DFT results

Compound & Functional & Remark & Result \\
\hline
Ag$_{3}$Sn(100) grown on GdVO$_{4}$(110) & r2SCAN+rVV10 & this method failed a lab check: work of separation & work per unit area to separate the interface into two free surfaces 0.540 J m⁻² \\
rhombohedral LaAlO$_{3}$(11$\bar{2}$0) grown on Au$_{2}$O$_{3}$(010) & r2SCAN+rVV10 & - & work per unit area to separate the interface into two free surfaces 2.40 J m⁻²; shortest interatomic distance across the interface 1.98 angstrom; dipole-induced potential shift at the interface -0.647 eV \\
SrF$_{2}$(110) grown on SrSnO$_{3}$(001) & r2SCAN+rVV10 & - & work per unit area to separate the interface into two free surfaces 0.949 J m⁻²; shortest interatomic distance across the interface 2.42 angstrom; dipole-induced potential shift at the interface -0.803 eV \\
TaS$_{2}$(0001) grown on TaSi$_{2}$(0001) & r2SCAN+rVV10 & - & work per unit area to separate the interface into two free surfaces 1.68 J m⁻²; shortest interatomic distance across the interface 2.30 angstrom; Φ(TaS$_{2}$) − Φ(TaSi$_{2}$) 1.77 eV \\
WS$_{2}$(0001) grown on CuInSe$_{2}$(110) & r2SCAN+rVV10 & - & work per unit area to separate the interface into two free surfaces 0.237 J m⁻²; shortest interatomic distance across the interface 3.28 angstrom; dipole-induced potential shift at the interface -0.0426 eV \\
Im-3m K(100) on P42/mnm MgSb2O6(001) & r2SCAN+rVV10 & this method failed a lab check: work of separation & work per unit area to separate the interface into two free surfaces 2.51 J m⁻² \\
Fm-3m LaS(100) on I4/mmm In(001) & r2SCAN+rVV10 & - & work per unit area to separate the interface into two free surfaces 1.15 J m⁻²; shortest interatomic distance across the interface 3.39 angstrom; Φ(LaS) − Φ(In) -2.11 eV \\
α-W(110) grown on YAlO$_{3}$(001) & r2SCAN+rVV10 & this method failed a lab check: work of separation & work per unit area to separate the interface into two free surfaces 2.11 J m⁻² \\
CaWO$_{4}$(001) grown on TaON(100) & r2SCAN+rVV10 & - & work per unit area to separate the interface into two free surfaces 1.74 J m⁻²; shortest interatomic distance across the interface 2.19 angstrom; dipole-induced potential shift at the interface -1.42 eV \\
RbLuO$_{2}$(10$\bar{1}$4) grown on KLuS$_{2}$(0001), coincidence cell 2 & r2SCAN+rVV10 & - & work per unit area to separate the interface into two free surfaces 0.496 J m⁻²; shortest interatomic distance across the interface 2.67 angstrom; dipole-induced potential shift at the interface 1.38 eV \\
Ti$_{5}$Se$_{4}$(100) grown on AlGaN$_{2}$(010) [wurtzite (10-10)] & r2SCAN+rVV10 & this method failed a lab check: work of separation & work per unit area to separate the interface into two free surfaces 0.779 J m⁻² \\
Pm-3m CsCl(110) on Cmc21 ZrGeTe4(010) & r2SCAN+rVV10 & - & work per unit area to separate the interface into two free surfaces 0.187 J m⁻²; shortest interatomic distance across the interface 3.41 angstrom; dipole-induced potential shift at the interface -0.390 eV \\